At the the study of adsorption in BEEF-vdW (on RPBE's structures) level, a (100) slab of PdAsSe [P2_13] (slab: large) shows a Bayesian error estimate for the OOH adsorption energy (BEEF-vdW) of 0.27 eV.